Computed values

compound, system, theory, ground-state QTAIM charge of O [e], Bader charge of O with the core hole (hole charge included) [e], "screening electrons gained by the adsorbate with the core hole (Bader count, which overstates charge transfer)"
(101)-oriented α-cristobalite SiO2 with a single-silanol surface concentration of 4.9 × 10¹⁴ cm⁻², "O atom (in a molecule with no bond to the surface; bonded to C; accepting 2 H bonds from O) of intact adsorbed CF3COOH, adsorbed at an areal density of 0.61/nm²", r2SCAN on r2SCAN+rVV10 geometries, -1.20, -0.68, 0.10